DFT results

- L21 SnCuRh2: anisotropic Eliashberg theory in PBEsol critical temperature within the anisotropic Migdal–Eliashberg formalism 0.0 K
- Ba2N (space group #166): anisotropic Eliashberg theory in PBEsol critical temperature within the anisotropic Migdal–Eliashberg formalism 1.9 K
- Sc4TbS5 (space group #166): anisotropic Eliashberg theory in PBEsol critical temperature within the anisotropic Migdal–Eliashberg formalism 5.7 K
- CdHg (space group #123): anisotropic Eliashberg theory in PBEsol critical temperature within the anisotropic Migdal–Eliashberg formalism 2.4 K [lab value: CdHg (tetragonal, I4/mmm): superconducting temperature = 1.77 K]